LAK with a full core hole on r2SCAN geometries gives an O atom (of a hydroxyl; neighbours In at 2.12 Å (which has 6 O), In at 2.13 Å (6 O); H at 0.963 Å; 0.96 Å from the defect) at interstitial H (charge +1; as a hydroxyl; nearest metals In at 2.6 Å, In at 2.7 Å, Ga at 3.0 Å, Ga at 3.0 Å and Zn at 3.4 Å) in amorphous InGaZnO4 (1 eV broadening, energy scale calibrated to ZnO's measured peak) (remark: not checked against measurements; a learned potential made the glass) a peak cross-section of the O K-edge absorption (1st of 3 peaks) of 1.23 Mb, a peak cross-section of the O K-edge absorption (2nd of 3 peaks) of 0.97 Mb and a peak cross-section of the O K-edge absorption (3rd of 3 peaks) of 0.58 Mb.